Relaxed structures from a DFT study of I on P's site in Ga3AlP4 (P-43m)

They can include metastable forms and reference structures, such as a clean host or a free molecule. Learned potentials proposed many of the starting structures, and made any amorphous part.

A periodic cell (Al6Ga18IP23, charge +1, net moment 1 μB), relaxed in DD-RSH-CAM:
48
Lattice="-5.4595 -5.4595 5.4595 -5.4595 5.4595 5.4595 -5.4595 0 -10.9189" pbc="T T T"
P -6.868 1.335 -6.801
Ga -7.9 -2.413 -5.762
Al -5.447 0.021 -5.457
Ga -8.224 2.726 -5.447
I -9.558 -4.08 -4.099
P -6.781 -1.32 -4.063
P -9.564 1.347 -4.103
Ga -2.751 -0.005 -2.756
Ga -10.906 2.729 -2.763
Ga -8.197 0.019 -2.735
Ga -5.437 2.706 -2.722
Ga -11.221 -2.417 -2.443
P -4.105 -1.351 -1.366
P -12.251 1.337 -1.403
P -6.83 1.368 -1.37
P -6.79 -4.074 -1.33
P -9.526 -1.319 -1.318
P -9.59 4.054 -1.324
Ga -8.187 -2.735 0.025
Al -10.909 0.026 0.026
Al -5.478 0.003 -0.02
Ga -8.183 2.701 0.026
P -12.247 -1.403 1.331
P -4.125 1.37 1.326
P -9.553 -4.093 1.352
P -1.407 -1.392 1.37
P -6.829 -1.347 1.353
P -9.553 1.36 1.385
P -6.829 4.102 1.353
Ga -5.482 -2.731 2.697
Ga -8.188 0.001 2.737
Ga -2.765 0.027 2.681
Ga -10.892 2.723 2.733
Ga -5.484 2.709 2.698
Ga -13.405 -0.265 2.976
P -4.145 -1.318 4.048
P -6.86 -4.078 4.064
P -9.567 -1.351 4.089
P -6.826 1.365 4.094
P -4.095 4.067 4.058
Al -5.655 5.271 5.269
Ga -8.23 -2.736 5.442
Ga -8.219 2.711 5.435
Al -10.907 -0.003 5.478
Al -5.467 0.02 5.458
P -6.878 -1.32 6.78
P -9.578 1.38 6.818
Ga -8.232 0.025 8.171

A periodic cell (Al6Ga18IP23), relaxed in DD-RSH-CAM:
48
Lattice="-5.4595 -5.4595 5.4595 -5.4595 5.4595 5.4595 -5.4595 0 -10.9189" pbc="T T T"
P -6.849 1.288 -6.802
Ga -7.912 -2.427 -5.735
Al -5.446 0.003 -5.457
Ga -8.213 2.682 -5.448
P -9.58 1.337 -4.077
I -9.615 -4.028 -4.034
P -6.772 -1.327 -4.049
Ga -2.738 -0.007 -2.756
Ga -8.18 0.021 -2.723
Ga -10.919 2.73 -2.744
Ga -11.591 -2.026 -2.03
P -4.099 -1.354 -1.368
P -12.261 1.34 -1.396
P -6.805 1.375 -1.365
P -9.445 -1.344 -1.332
P -9.574 4.054 -1.328
Ga -8.158 -2.742 0.026
Al -10.908 -0.042 -0.035
Al -5.465 0.002 -0.012
Ga -8.181 2.693 0.025
P -12.258 -1.41 1.33
P -4.111 1.362 1.339
P -6.819 4.099 1.348
P -9.545 -4.096 1.353
P -6.815 -1.348 1.364
P -9.574 1.347 1.36
Ga -10.892 -2.739 2.732
Ga -5.473 -2.729 2.707
Ga -8.193 0.013 2.723
Ga -2.75 0.001 2.699
Ga -10.883 2.711 2.732
Ga -5.473 2.719 2.708
Ga -13.436 -0.235 2.929
P -6.843 -4.092 4.068
P -9.549 -1.355 4.085
P -4.153 -1.323 4.068
P -12.238 1.366 4.125
P -6.823 1.364 4.085
P -4.076 4.062 4.064
Al -5.594 5.299 5.301
Ga -8.212 -2.741 5.443
Ga -8.207 2.712 5.434
Al -10.892 -0.004 5.473
Al -5.479 0.015 5.472
P -6.851 -1.348 6.752
P -9.576 1.387 6.816
P -6.85 4.071 6.816
Ga -8.204 -0.001 8.148
